Crystal	Space group	System	Theory	Remark	Result
hexagonal indium aluminum oxide InAlO3	P63/mmc	neutral Al monovacancy (V_Al), 30-atom cell, from the pure elements	SevenNet-0+D3(BJ) (machine-learned potential)	-	defect formation energy 11.54 eV
rhombohedral B2CTe	R3m	-	DFT (LDA)	-	density of states within about 0.2 eV of the Fermi level 0.202 states/eV per atom; mean Fermi velocity 8.323 10⁵ m/s
hexagonal intermetallic Cu3Sn	P63/mmc	(0001) face, 6.3 Å film	PET-MAD-S 1.6 (machine-learned potential)	-	surface energy 1.07 J/m²
monoclinic sodium gold copper phosphide Na4AuCuP2	C2/m	neutral Au-on-P antisite (Au_P), 32-atom cell	DFT (PBE)	-	mean outward shift of the defect site's first shell of neighbours 0.122 Å; largest shift of a host atom 0.248 Å
rhombohedral ordered Mg0.5Zn0.5Te	R3m	(11-20) face, 8.8 Å film	HSE06@PBE	-	calculated band gap 2.90 eV
ordered In0.5Ga0.5Se	-	two-dimensional structure	DFT (PBEsol)	-	calculated widest gap near the Fermi level 1.640 eV; calculated gap between filled and empty levels 1.640 eV
HfSc5FeSb2	Amm2	-	DFT (PBEsol)	-	mean distance from Hf to its 2 nearest neighbours 2.857 Å
beta-Ga2O3	-	(100) face, 17.9 Å film	vdW-DF2	doubtful: it includes the strain energy of another functional's geometry	surface energy 0.48 J/m²
ScN	-	(001) film, about 9 Å thick	DFT (LDA)	-	work function 3.67 eV
tetragonal ordered InAs0.5P0.5	P-4m2	Se at the P position (Se_P) (site 1 of 2), 1 in 6	optB88-vdW	doubtful: it includes the strain energy of another functional's geometry	substitution energy -0.05 eV
trigonal lanthanum lutetium oxide LaLuO3	P3m1	Ca at the Lu position (Ca_Lu), 1 in 6	SevenNet-0 (machine-learned potential)	-	substitution energy 2.91 eV
FeSi-type GaPt	-	(110) face, 3.5 Å film	DFT (PBE)	-	work function 4.66 eV
tetragonal YLaO2H2	P4/nmm	-	DFT (PBE)	-	energy of mixing from LaOH and YOH in the P4/nmm structure 20.13 meV/atom
hexagonal ordered Sn0.5Si0.5C	P63mc	neutral Sn monovacancy (V_Sn), 32-atom cell	WC	doubtful: the moment doesn't fit the electron count, so bands are partly filled on this k-mesh	net spin moment of the cell 0.964 μB; largest spin moment on one atom 0.547 μB
triclinic SnCSi22	P1	-	GFN1-xTB (tight binding)	-	bulk modulus 90 GPa
monoclinic ordered Sc0.5Al0.5N	C2/m	(010) face, 7.6 Å film	hybrid DFT (HSE06)	-	electron affinity 2.60 eV